Calculated properties

Crystal & Theory & Remark & Thermochemical threshold energy at 0 K [eV] \\
\hline
gas-phase ion-pair formation e⁻ + WO2Et2 → WO2Et⁻ (rearranged) + C2H5⁺ + e⁻ & r2SCAN-D4//ωB97X-D3(BJ) & not checked against measurements & 8.42 \\